Calculated properties

At the DFT (r2SCAN) level, BaIrGe2 (Cmcm) shows a NN Ir–Ge separation of 2.47 Å and a NN Ba–Ge separation of 3.34 Å.
According to r2SCAN+rVV10, Tl3Cr2USe6 (C2/m) has an intraband plasma frequency of 1.18 eV, a r.m.s. Fermi speed of 2.02 ×10⁵ m/s, a ρ0λ product of 78.9 ×10⁻¹⁶ Ω m², an ωp,min of 1.10 eV, a largest intraband plasma frequency of 1.27 eV and a product of resistivity and electron mean free path along the most favourable axis of 71.0 ×10⁻¹⁶ Ω m².
At the r2SCAN+U level, 8H-barium manganese trioxide (P63/mmc) shows an energy above the hull (EAH) of 0.0 meV/atom and a mass per unit volume of 6.07 g/cc. In experiments on BaMnO3 (β, hexagonal, P63/mmc), the density is 6.11 g/cm³ (X-ray density).
According to DFT (r2SCAN), Nb4AuInC2 (P-6m2) has an orbital-resolved DOS at EF for Nb 4d (eV⁻¹ per Nb atom) of 0.62, an orbital-resolved DOS at EF for Au 5d (eV⁻¹ per Au atom) of 0.14, an orbital-resolved DOS at EF for In 5s (eV⁻¹ per In atom) of 0.004, an orbital-resolved DOS at EF for In 5p (eV⁻¹ per In atom) of 0.072 and an orbital-resolved DOS at EF for C 2p (eV⁻¹ per C atom) of 0.043.
At the DFT (r2SCAN) level, La2Ru2Al (Immm) shows a colour parameter L* of 78, a CIELAB a* (+ red, − green) of 1, a b* of -4 and a C* (CIELAB color) of 5.
At the DFT (r2SCAN) level, K4Cm2(CO3)3F4 (C2) shows a magnitude of the Cm spin magnetic moment with spin-orbit coupling of 6.19 μB.
According to DFT (r2SCAN), trilithium hexafluorogallate (C2/c) has a gallium 4s occupation number per atom of 0.4, a band center ε_4s − E_VBM of occupied Ga states of -4.72 eV, a gallium 4p occupation number per atom of 0.6, a band center ε_4p − E_VBM of occupied Ga states of -2.88 eV, a fluorine 2p occupation number per atom of 5.7 and a band center ε_2p − E_VBM of occupied F states of -1.41 eV.
According to DFT (r2SCAN), Zr7Te (Fm-3m) has a zirconium 4d occupation number per atom of 3.2, an occupied Zr 4d band center relative to the Fermi level of -1.44 eV, a tellurium 5s occupation number per atom of 1.6, an occupied Te 5s band center relative to the Fermi level of -12.92 eV, a tellurium 5p occupation number per atom of 4.2 and an occupied Te 5p band center relative to the Fermi level of -5.02 eV.
At the DFT (r2SCAN) level, BaSr2In4 (Immm) shows a reflectance trough wavelength of 740 nm and a R_min at the reflectivity dip of 54 %.
According to hybrid DFT (HSE06), FrCuPuSe3 (Cmcm) has a calculated bandgap of 0.97 eV.
At the hybrid DFT (HSE06) level, GeBrF (P21/m) shows a calculated bandgap of 3.30 eV.
According to DFT (r2SCAN), PbCu2GeS4 (I-42m) has an atomic volume of 21.0 Å3/atom.
According to DFT (r2SCAN), TaNiPd (Cmcm) has a density of states at the Fermi energy of 0.61 per eV per atom.
At the DFT (r2SCAN) level, Li3Y2PuSe6 (C2/m) shows a Pu-site μ_spin magnitude (incl. SOC) of 4.62 μB.
At the DFT (r2SCAN) level, Sc4SbS2 (Cmcm) shows a scandium 3d occupation number per atom of 2.0, an occupied Sc 3d band center relative to the Fermi level of -2.42 eV, an antimony 5s occupation number per atom of 1.6, an occupied Sb 5s band center relative to the Fermi level of -10.10 eV, an antimony 5p occupation number per atom of 4.0 and an occupied Sb 5p band center relative to the Fermi level of -3.24 eV.
At the DFT (r2SCAN) level, DyRh3Si2 (P6/mmm) shows a dysprosium 5d occupation number per atom of 2.0, an occupied Dy 5d band center relative to the Fermi level of -2.90 eV, a rhodium 4d occupation number per atom of 8.4, an occupied Rh 4d band center relative to the Fermi level of -3.22 eV, a silicon 3p occupation number per atom of 2.7 and an occupied Si 3p band center relative to the Fermi level of -4.40 eV.